Simulation summary

Calculations on InScCu4 (space group F-43m, no. 216) with r2SCAN meta-GGA yield a density ρ of 7.968 g/cm3, an avg. NN distance r_NN of 2.621 Å, an a-axis length of 7.014 Å and an average distance from the Sc site to its 16 nearest neighbors of 2.940 Å.